| Compound | Space group | Theory | Remark | Difference in adsorption energy (O minus OOH) calculated with the RPBE functional [eV] |
|---|---|---|---|---|
| Pd20Te7 | R-3 | RPBE | −1.92 eV on another face | -2.14 |
| Au₈Pd₄Ca | I4/mmm, no. 139 | RPBE | −2.28 eV on another face | -1.86 |